Calculated properties

When PdSrO3 in P6_322 is calculated with DFT (PBEsol), the elastic Debye temperature is 378.8 K.

When SnVTa in Imma is calculated with DFT (PBEsol), the elastic Debye temperature is 327.8 K.

When CoRuSc2 in P4/mmm is calculated with DFT (PBEsol), the elastic Debye temperature is 412.6 K.

When Cd5MgSe4Te2 in P31m is calculated with DFT (PBEsol), the elastic Debye temperature is 175.6 K.